Simulation summary

Within DFT (r2SCAN), La4ZnIn in C2/m, no. 12 is found to have a total magnetic moment per atom of 0.4 μB/atom.